Formula; Space group; Theory; Result
tetragonal Y₅Ir₂Ge; I4/mcm; r²SCAN; "main component Vzz of the EFG tensor at Ir -18.3 ×10²¹ V/m²; ηQ(Ir) 0.44; absolute value of the nuclear quadrupole coupling constant of iridium 361 MHz; highest-frequency Ir NQR line 186 MHz"
La3Mg3Pt2Au; P-62m; r²SCAN; "main component Vzz of the EFG tensor at Pt 28.1 ×10²¹ V/m²; ηQ(Pt) 0.00; main component Vzz of the EFG tensor at Au 5.90 ×10²¹ V/m²; ηQ(Au) 0.00"